First-principles data

Crystal; Space group; Case; Method; Remark; Result
RbVO(P₂O₇); P2₁/c, monoclinic; vacant oxygen site, Wyckoff 4e, x = 0.04, y = 0.02, z = 0.9; r2SCAN with HSE06 band edges; further charges may be stable; "unpaired electron count at charge +2 0.00; unpaired electron count at charge +1 1; unpaired electron count at charge 0 2"
SrCu₂O₂; I4₁/amd, tetragonal; native oxygen interstitial; r2SCAN with HSE06 band edges; further charges may be stable; "unpaired electron count at charge 0 0.00; unpaired electron count at charge -1 1; unpaired electron count at charge -2 0.00"
alpha-KHF₂; I4/mcm, tetragonal; vacant potassium site; r2SCAN with HSE06 band edges; further charges may be stable; "unpaired electron count at charge 0 1; unpaired electron count at charge -1 0.00"
BaCa2Si3O9; P-1; N on O's site, site 2i at 0.14 0.86 0.35; r2SCAN with HSE06 band edges; -; "unpaired electron count at charge +2 1; unpaired electron count at charge +1 0.00; unpaired electron count at charge 0 1; unpaired electron count at charge -1 0.00"
WMo₃Se₂S₆; P-6m2, hexagonal; vacant sulfur site, Wyckoff site 2g, x = 0, y = 0, z = 0.31; r2SCAN+rVV10 with HSE06 band edges; -; "unpaired electron count at charge 0 0.00; unpaired electron count at charge -1 1; unpaired electron count at charge -2 0.00"
Ba₂ZrTiO₆; Fm-3m, cubic; nitrogen replacing oxygen; r2SCAN with HSE06 band edges; -; "unpaired electron count at charge +3 2; unpaired electron count at charge +2 1; unpaired electron count at charge +1 0.00; unpaired electron count at charge 0 1; unpaired electron count at charge -1 0.00"
orthorhombic perovskite BaTiO₃; -; fluorine replacing oxygen, Wyckoff 4e, x = 0.5, y = 0.24, z = 0.27; r2SCAN with HSE06 band edges; "further charges may be stable; By its imaginary polar vibration the perfect crystal would distort at 0 K, and these numbers are for the undistorted form"; "unpaired electron count at charge +1 0.00; unpaired electron count at charge 0 1"
BaSb2O6; P-31m; W on Sb's site; r2SCAN with HSE06 band edges; -; "unpaired electron count at charge +1 0.00; unpaired electron count at charge 0 1"
half-Heusler HfCoSb; -; oxygen replacing antimony; r2SCAN with HSE06 band edges; further charges may be stable; "unpaired electron count at charge 0 1; unpaired electron count at charge -1 0.00; unpaired electron count at charge -2 1; unpaired electron count at charge -3 0.00"
Mg₂TeSe; I-42d, tetragonal; tellurium antisite on the selenium site; r2SCAN+rVV10 with HSE06 band edges; -; "unpaired electron count at charge +1 1; unpaired electron count at charge 0 0.00"
cubic Ca₂Ge; -; native germanium interstitial; r2SCAN with HSE06 band edges; further charges may be stable; "unpaired electron count at charge +2 0.00; unpaired electron count at charge +1 1"
brownmillerite Ca₂Al₂O₅; -; aluminum antisite on the calcium site; r2SCAN with HSE06 band edges; -; "unpaired electron count at charge +1 0.00; unpaired electron count at charge 0 1; unpaired electron count at charge -1 0.00"
K₃MnCrO₈; R3m, rhombohedral; phosphorus replacing chromium; r2SCAN with HSE06 band edges; further charges may be stable; unpaired electron count at charge 0 1
Mg₂Sn₂As₃P; C2, monoclinic; vacant tin site; r2SCAN+rVV10 with HSE06 band edges; further charges may be stable; "unpaired electron count at charge +2 0.00; unpaired electron count at charge +1 1; unpaired electron count at charge 0 0.00"
Ba₃SiO₅; I4/mcm, tetragonal; carbon replacing oxygen, Wyckoff 16l, x/a = 0.13, y/b = 0.63, z/c = 0.34; r2SCAN with HSE06 band edges; further charges may be stable; "unpaired electron count at charge +3 1; unpaired electron count at charge +1 1; unpaired electron count at charge 0 2; unpaired electron count at charge -1 1; unpaired electron count at charge -2 0.00"
SrCuSF; P4/nmm, tetragonal; sulfur antisite on the fluorine site; r2SCAN with HSE06 band edges; further charges may be stable; "unpaired electron count at charge 0 1; unpaired electron count at charge -1 0.00"
Sr₂InTaO₆; C2/m, monoclinic; cobalt replacing tantalum; r2SCAN with HSE06 band edges; -; "unpaired electron count at charge +3 5; unpaired electron count at charge +2 4; unpaired electron count at charge +1 3; unpaired electron count at charge 0 2; unpaired electron count at charge -1 1; unpaired electron count at charge -3 3"
AgMg2GaS4; I-42m; S vacancy; r2SCAN with HSE06 band edges; -; "unpaired electron count at charge +2 0.00; unpaired electron count at charge 0 0.00; unpaired electron count at charge -1 1"
MgSiP₂; Pna2₁, orthorhombic; carbon replacing phosphorus, site at 0.05 0.61 0.36, multiplicity 4, Wyckoff letter a; r2SCAN with HSE06 band edges; further charges may be stable; "unpaired electron count at charge 0 1; unpaired electron count at charge -1 0.00"
2H-WSe2; P63/mmc; interstitial Ti; r2SCAN+rVV10 with HSE06 band edges; further charges may be stable; "unpaired electron count at charge +2 2; unpaired electron count at charge +1 3"
2H-WS₂; -; carbon interstitial defect; r2SCAN+rVV10 with HSE06 band edges; -; "unpaired electron count at charge -1 1; unpaired electron count at charge -2 0.00"
RbLiHfS₃; Cmcm, orthorhombic; vacant rubidium site; r2SCAN with HSE06 band edges; further charges may be stable; "unpaired electron count at charge 0 1; unpaired electron count at charge -1 0.00"
PbC₁₂N₄H₁₀Br₂; P-1, triclinic; oxygen replacing nitrogen, 2i site at (0.49, 0.56, 0.47); r2SCAN+rVV10 with HSE06 band edges; further charges may be stable; "unpaired electron count at charge +1 0.00; unpaired electron count at charge 0 1"
Bi₇Nb₃O₁₈; P1, triclinic; chlorine replacing oxygen, site at 0.12 0.5 0.43, multiplicity 1, Wyckoff letter a; r2SCAN with HSE06 band edges; further charges may be stable; "unpaired electron count at charge +1 0.00; unpaired electron count at charge 0 1"
Ba₂Cu₂Cd₂S₅; C2/m, monoclinic; hydrogen interstitial defect; r2SCAN with HSE06 band edges; -; "unpaired electron count at charge +1 0.00; unpaired electron count at charge 0 1; unpaired electron count at charge -1 0.00"
NbOF₃; Cmcm, orthorhombic; native niobium interstitial; r2SCAN+rVV10 with HSE06 band edges; further charges may be stable; "unpaired electron count at charge +5 0.00; unpaired electron count at charge +4 1"
MgCd2S3; Imm2; S on Cd's site; r2SCAN with HSE06 band edges; -; "unpaired electron count at charge +2 0.00; unpaired electron count at charge +1 1; unpaired electron count at charge 0 0.00; unpaired electron count at charge -1 1; unpaired electron count at charge -2 0.00"
Ba₃Sb₂S₇; C2/c, monoclinic; vacant barium site, on the 8f position with (x, y, z) = (0.13, 0.26, 0.44); r2SCAN+rVV10 with HSE06 band edges; further charges may be stable; "unpaired electron count at charge +3 1; unpaired electron count at charge +2 0.00; unpaired electron count at charge +1 1; unpaired electron count at charge 0 0.00; unpaired electron count at charge -2 0.00"
Sr₈PtSi₂O₁₄; C2, monoclinic; aluminum replacing silicon; r2SCAN with HSE06 band edges; further charges may be stable; "unpaired electron count at charge 0 1; unpaired electron count at charge -1 0.00"
SrSF; Cmce; interstitial H; r2SCAN with HSE06 band edges; -; "unpaired electron count at charge +1 0.00; unpaired electron count at charge 0 1; unpaired electron count at charge -1 0.00"
Sc₂TeS₂; Immm, orthorhombic; vacant scandium site; r2SCAN+rVV10 with HSE06 band edges; further charges may be stable; "unpaired electron count at charge +1 0.00; unpaired electron count at charge -2 1; unpaired electron count at charge -3 0.00"
CaCo₂O₄; Pnma, orthorhombic; nickel replacing cobalt, on the 4c site with fractional coordinates (0.06, 0.25, 0.39); r2SCAN with HSE06 band edges; -; "unpaired electron count at charge 0 1; unpaired electron count at charge -1 2"